First-principles data

Within PET-OMat-S (machine-learned potential), Y2Fe4Si3Ge (Amm2) (-1.2% biaxial strain in the (001) plane) is found to have a V/N of 15 Å³ per atom. Within optB88-vdW, Co3Ge2 (R-3m) (remark: doubtful: it includes the strain energy of another functional's geometry) is found to have a formation energy from the elements of -0.1 eV per atom. Si3C (P-4m2) (+0.8% biaxial strain in the (001) plane) was studied in DFT (PBEsol), where its near-Fermi-level density of states (DOS, window half-width ≈ 0.2 eV) equals 0.139 states/eV per atom, its ħω_p,ab equals 2.007 eV, its basal-plane ρλ equals 57.90 10⁻¹⁶ Ω m², its ΔE vs. the undeformed cell equals 1.076 meV per atom and its mean in-plane stress (negative in compression) equals 1.657 GPa. Within r²SCAN0, InGa2AlSbP3 (Pm) is found to have a theoretical bandgap energy of 1.9 eV. Within r²SCAN+D3(BJ), W2SnS3Se3 (Cm) (-0.8% biaxial strain in the (001) plane) is found to have a d_max from S to its first coordination shell of 2.639 Å and an out-of-plane strain ε_⊥ for the (001) orientation of 0.503 %. ZnGa (R-3m) was studied in PBEsol+SOC, where its V/N equals 16 Å³ per atom. Within r²SCAN-L, ruthenium monosilicide (Pnma) is found to have a V/N of 14 Å³ per atom. Within DD-r²SCANH+SOC, Sr2La2Ag2SeS5 (Cm) is found to have a theoretical direct band gap of 2.421 eV. Within rVV10, ordered CrS1.5Se0.5 (P3m1) (at 2 GPa) is found to have a V/N of 17 Å³ per atom. Au2InGaSe4 (I-4) was studied in PET-OMat-S+D3(BJ) (machine-learned potential), where its formation energy from the elements equals -0.3 eV per atom. Fe2Co (P-3m1) (-3% biaxial strain in the (0001) plane) was studied in PET-OMat-S (machine-learned potential), where its V/N equals 11 Å³ per atom. Within PET-OMAD-S (machine-learned potential), Mg3Y6Al2In (Immm) (+1.5% shear strain between [010] and [001]) is found to have a ΔE vs. the undeformed cell of 0.903 meV per atom and a shear stress of 0.778 GPa.